Crystal; Symmetry; Method; Lowest zone-center optical phonon frequency (negative if imaginary) [cm-1]
smithsonite (ZnCO3); R-3c; MACE-MPA-0 (machine-learned potential); 140.9